DFT results

Q: What does DFT (PBEsol) give for palladium silver fluoride (PdAg2F6) [P-31m]?
A: The lowest optical phonon at the zone centre (negative if imaginary) is 35.68 cm⁻¹.

Task: estimate the r2SCAN meta-GGA result for scandium gold selenide (ScAuSe2) [R3m] (remark: doubtful).
Answer: mean electronic relative permittivity 11.28 and long-wavelength refractive index (mean over directions) 3.358

Task: estimate the DFT-LDA result for the V-Mn-Ga compound VMnGa [I4mm] (on the lattice of VMnAl).
Answer: density of states within about 0.2 eV of the Fermi level 1.088 states/eV per atom and mean Fermi velocity 1.992 10⁵ m/s

Q: What does r2SCAN meta-GGA give for strontium magnesium oxide (Sr2Mg3O5) [Immm]?
A: The lowest optical phonon at the zone centre (negative if imaginary) is -89.72 cm⁻¹, the mean electronic relative permittivity is 3.432 and the long-wavelength refractive index (mean over directions) is 1.853.